{"formula": "CH2CH2OH adsorbed on Ir(111) precovered with 11.6 F per nm²", "case": "1.03 nm² cell", "xc": "rev-vdW-DF2", "d_min(C–Ir), adsorbate C to surface Ir [Å]": 2.12, "d_min(O–Ir), adsorbate O to surface Ir [Å]": 2.12, "longest intra-adsorbate C-H bond length [Å]": 1.13, "length of the C–C bond in the adsorbed state [Å]": 1.49, "r(C–O) within the adsorbate [Å]": 1.46, "r(O–H) within the adsorbate [Å]": 1.00}